Compound  Case  Functional  Remark  net Bader charge of the silicon atom under attack [e]  q_Bader(leaving C) [e]
organosilicate glass (SiCOH) with CH3/Si = 2/3 (Si27C18O45H54 model)  reaction Si-CH3 + HF → Si-F + CH4 of one molecule with one Si-CH3 bond, at one 1.83 Å bond picked as typical, with the attacked Si bonded to 3 O and 1 C, and the leaving C to 3 H and 1 Si at angles of 110°, 110° and 113° to the bond, before the molecule comes  r2SCAN+rVV10  the glass is a bond-switching model  3.16  -0.77